[r2SCAN] Ba2AlNbO6 in Fm-3m, no. 225 (remark: doubtful): conduction-band effective mass = 1.01 m0
[r2SCAN] Sr2LaWO6 in C2/m, no. 12, -1% biaxial strain in the (001) plane: atomic volume = 14.9 A^3/atom
[LDA] RuInS4 in P21/c (remark: doubtful: it includes the strain energy of another functional's geometry): formation energy = -0.47 eV per atom
[PET-OMat-S (machine-learned potential)] PrPtPdAl in P6_3mc, no. 186: lowest ω_opt(Γ) (< 0 if imaginary) = 53.01 1/cm
[rMS-RPBEl] V2TiS4Se2 in P3m1 (remark: doubtful: it includes the strain energy of another functional's geometry): formation energy = -0.79 eV per atom
[SevenNet-l3i5 (machine-learned potential)] Pb2Zn2S3Te in R3m, no. 160: atomic volume = 28.5 A^3/atom
[PET-OMat-S (machine-learned potential)] Ag3Mn3VSe8 in R-3m: Voigt–Reuss–Hill shear modulus = 10.78 GPa, Hill-averaged Young's modulus = 30.33 GPa, C11 = 82.35 GPa, C12 = 34.96 GPa, C13 = 43.96 GPa, C33 = 75.29 GPa
[r2SCAN] La3AuN3 in P4/mmm, no. 123, +1.5% uniaxial strain along [100]: calculated bandgap = 0.00 eV
[r2SCAN+D3(BJ)] HfSn4S4Se6 in P3m1, no. 156, -1% biaxial strain in the (0001) plane: calculated Eg^dir = 1.205 eV
[LDA] TiTaMoCo in Imm2, no. 44: magnetic moment per atom = 0.00 μB per atom
[LDA] WNbS4 in P-6m2, no. 187: formation energy = -1.14 eV per atom
[r2SCAN-L] MnCo3 in P6_3/mmc, no. 194, +1% biaxial strain in the (0001) plane: calculated bandgap = 0.00 eV